DFT results

the reaction Al(hfac)(CH3)2* → Al(hfac)(CH3)* + CH3* on Rh(111), hfac: hexafluoroacetylacetonate by harmonic transition-state theory on r2SCAN+rVV10//rev-vdW-DF2 (remark: the same calculation in rev-vdW-DF2 missed its lab check on barriers; a bond is so stretched that an adsorbate may be little more than its pieces; the slab's lower magnetic state isn't used) → log10 of the forward rate coefficient in s⁻¹ at 200 °C 10.8, log10 of the forward rate coefficient in s⁻¹ at 300 °C 11.2, log10 of the forward rate coefficient in s⁻¹ at 400 °C 11.5
Mn on Sc sites at the coincidence-matched interface of Si-terminated 3C-SiC(111) with Al3Sc(111), 1.16 nm² of interface per solute atom, surface cell ratio 4:13, relative rotation 13.9°, residual SiC strain 4.1% / 4.1% by r²SCAN (remark: this method missed its lab check; an idealized interface, with no sites tried inside the SiC; the conductor would break within itself first; includes a transfer of charge that parted faces wouldn't have) → Rice-Wang strengthening energy per solute atom (positive = strengthening, negative = embrittling), solute remaining on the SiC surface 2.16 eV, shift in the work of separation per unit interface area due to segregation, for cleavage leaving the solute on SiC 0.30 J/m2
4H-SiC(000-1) slab whose top-layer C atoms are each capped with a single H, etch step (*Si)3CH + HCl(g) → (*Si)3CCl + H2(g) (HCl replacing H), 0.98 nm² surface cell by r2SCAN+rVV10 (remark: this method missed its lab check on barriers; on the hexagonally stacked one of this polytype's two terraces) → activation energy from the adsorbed state 3.48 eV, TS energy relative to isolated reactants 3.30 eV, backward barrier from the surface-bound products 2.67 eV, overall Ea (max. rise from any state to a later one, incl. desorption) 3.48 eV
Zr/Ti(0001) (single adatom) by GGA-PBEsol (remark: the program warned about an electronic state) → d_min(adatom–Ti) at the lowest-energy adsorption site 2.35 Å, adsorption height at the most stable site, measured from the clean surface's topmost atom 1.87 Å, absolute Hirshfeld spin moment of the adatom at its most stable site 0.26 μ_B
2H-MoS2 in P63/mmc, F on S's site next to interstitial H, 2H polytype, at the measured lattice, charge -1, Cs symmetry, local vibrational mode: the 4th highest of 4, in a phonon gap by r²SCAN (remark: its lab check passed, but had no case like this) → mode frequency (harmonic) 257 cm-1
amorphous Si28B6P4O75 (BPSG, 3 B : 2 P : 14 Si), reaction P-O + CH3OH → P-OCH3 + H-O of one molecule with one P-O bond, one 1.58 Å P–O bond chosen for a low transition state, attacked P bonded to 4 O, leaving O bonded to 1 P and 1 Si at 137° to the bond, in the product by r2SCAN+rVV10 (remark: the glass is a bond-switching model) → net Bader charge of the phosphorus atom under attack 3.77 e, net atomic charge of the leaving O from Bader analysis -1.49 e, q_Bader(O of the molecule) -1.37 e, Bader effective charge of the H atom that undergoes transfer 0.68 e
Mg at the Σ9 (114)[1-10] symmetric tilt boundary in body-centred cubic W, taking the place of tungsten atoms, 1.17 solute atoms per square nanometre by r²SCAN → minimum Mg–W separation 2.82 Å, q_Bader(Mg solute) 1.60 e, dilation normal to the GB plane relative to the clean GB 0.03 Å
Al/Ru-terminated RuAl(110) with adsorbed Al(C2H5)F2 by optB88-vdW//rev-vdW-DF2 (remark: the same calculation in rev-vdW-DF2 missed its lab check on binding energies) → adsorption Gibbs free energy ΔG_ads(T, p) at T = 200 °C and p = 10 Pa, harmonic approximation -0.39 eV, adsorption Gibbs free energy ΔG_ads(T, p) at T = 300 °C and p = 10 Pa, harmonic approximation -0.10 eV, adsorption Gibbs free energy ΔG_ads(T, p) at T = 400 °C and p = 10 Pa, harmonic approximation 0.19 eV
polar orthorhombic (Pca21) HfO2 with Y on 12.5% of the cation sites and W on 6.25% of the cation sites, stress-free, one quasi-random Hf26Y4W2O64 cell by GGA-PBEsol (remark: not checked against measurements) → lattice constant a 5.265 Å, cell parameter b 5.050 Å, cell length c 5.073 Å
Mg3CdTe4 in P-43m, Sb on Mg's site, an ordered alloy, with the pure elements as reservoirs by rev-vdW-DF2 with HSE06 band edges (remark: not checked against measurements) → defect formation energy at mid-gap 2.84 eV, lowest-formation-energy charge state at midgap 1 e
cleavage of the Si–Si bond in the Si cluster model Si(SiH3)2F-SiH3 by aqueous NH2O⁻, associative alternative to the lowest reaction path identified, at 1 M etchant with 3 more explicit waters by LC-ωPBE-D3(BJ)/SMD//B3LYP-D4 (remark: this method missed its lab check; rough, as a constrained structure stands in for a saddle) → largest free energy barrier at 25 °C measured from the reactants or any preceding minimum 99.2 kJ mol⁻¹
YAG (Y3Al5O12) in No. 230, Ag_i center by HSE06 (remark: a lower state may be missing; the guest may have taken a host atom's site; less sure for a partly filled d or f shell; the host's gap may be too narrow; this method missed its lab check) → (+1/-1) charge transition level above the VBM 5.55 eV, (+1/-1) charge transition level below the CBM 0.73 eV